Simulation summary

Crystal; Symmetry; Theory; Bi-site bond length averaged over the 4 nearest neighbours [Å]
ordered In0.5Ga0.5Al4As2Bi3; Pm, no. 6; r²SCAN; 2.724